Formula, Case, Theory, Remark, "min. E_seg, E(most stable segregation site) − E(most stable site in bulk Cu) [eV]"
Ni solute at the Σ = 27 (115)[11̄0] symmetrical tilt boundary in face-centred cubic Cu, 1.0 solute atoms per nm², GGA-PBEsol, the same calculation in r2SCAN missed its lab check; may depend on the cell's size; the solute's site lies off the boundary plane, -0.02